Calculated properties

[r2SCAN+rVV10] hexagonal vanadium disilicide: E_form = -0.49 eV per atom [measured: formation enthalpy -125.6 kJ/mol, or -0.4339 eV/atom (hexagonal)]
[revTPSS] cubic Laves phase LaRh2: E_form = -0.64 eV per atom
[r2SCAN meta-GGA] Nb3Ir (Pm-3n, cubic): E_form = -0.49 eV per atom
[vdW-DF2] eta-AuSn4 (Ccce, orthorhombic): E_form = 0.02 eV per atom [measured: AuSn4 (η, PtSn4 type, Aea2): formation enthalpy -39.5 kJ/mol]